Calculations on a fluorine atom occupying an oxygen lattice site adjacent to an yttrium atom occupying a zirconium lattice site in monoclinic zirconia (charge -1, spin 1/2, on the O site with 3 Zr at a mean 2.09 Å, about C1 symmetry, nucleus: Zr with 7 O at 2.08 to 2.26 Å, 3.24 Å from the atom with the most spin) with DD-PBE0 on HSE06 geometries (remark: hardly checked against measurements for such a metal; the orbital term is left out, and may be large; the isotropic part lacks core polarization) yield a ⁹¹Zr anisotropic hyperfine coupling constant b (A∥ = a + 2b) of -6.66 MHz. With r2SCAN on HSE06 geometries, we obtain for a fluorine atom occupying an oxygen lattice site adjacent to a nitrogen atom occupying an oxygen lattice site in HZO [Pc, #7] (polar orthorhombic phase, Hf and Zr in alternate (001) planes, charge -1, spin 1/2, on the O site with 1 Hf and 2 Zr at a mean 2.11 Å and the O site with 2 Hf and 2 Zr at a mean 2.19 Å, about C1 symmetry, nucleus: Zr with 6 O at 2.11 to 2.41 Å and 1 F at 2.17 Å, with the most spin) (remark: hardly checked against measurements for such a metal; the orbital term is left out, and may be large; the isotropic part lacks core polarization; in a test radical the isotropic part was over 25% off the all-electron value) a ⁹¹Zr anisotropic hyperfine coupling constant b (A∥ = a + 2b) of -10.5 MHz.